1. bare Mo(110) versus β-Si3N4(0001) with 6.0 OH and 6.0 NH per nm², initial uptake of MoOF4 with no inhibitor, precursor at 10 Pa: transition-state theory on r2SCAN+rVV10 (no better than guessing on published processes) (remark: this method missed its lab check on sticking probabilities; first steps on ideal surfaces, not a film's selectivity; the slab has a lower form; this approach missed its lab check on selectivity; uptake on Mo(110) may be too high; uptake on hydroxylated Si3N4 is rough) log₁₀ of the uptake selectivity ratio, Mo(110) over hydroxylated Si3N4, at 250 °C 4.8, log₁₀ of the uptake selectivity ratio, Mo(110) over hydroxylated Si3N4, at 400 °C 4.5, log₁₀ of the uptake selectivity ratio, Mo(110) over hydroxylated Si3N4, at 550 °C 4.3